Simulation summary

3C-SiC in F-43m, Ru on C's site, neutral, 1e20 defects/cm³, 300 K, relaxation-time approximation by PBEsol (partly with r²SCAN force constants) + T-matrix and Boltzmann transport (remark: the same calculation in r2SCAN missed its lab check; may not be converged in the phonon mesh; from a small supercell, whose images affect the defect strongly) => cut-off frequency below which phonon modes account for 50% of the lattice heat conduction 4.5 THz, mean free path below which phonons carry 50% of the heat 220 nm
wurtzite AlN in P63mc, C on Al's site, neutral, 1 unpaired electron, C relaxed off the site, 1e20 defects/cm³, 300 K, relaxation-time approximation by r²SCAN + T-matrix and Boltzmann transport (remark: this method missed its lab check; leaves out scattering by the defect's spin or reorientation) => cut-off frequency below which phonon modes account for 50% of the lattice heat conduction 3.5 THz, mean free path below which phonons carry 50% of the heat 560 nm
zinc-blende GaAs in F-43m, Cd on Ga's site, charge -1, no free-carrier scattering, 1e20 defects/cm³, 300 K, relaxation-time approximation by PBEsol (partly with r²SCAN force constants) + T-matrix and Boltzmann transport (remark: the same calculation in r2SCAN missed its lab check on dopants that give free carriers; the defect's scattering is probably a little low) => cut-off frequency below which phonon modes account for 50% of the lattice heat conduction 1.3 THz, mean free path below which phonons carry 50% of the heat 170 nm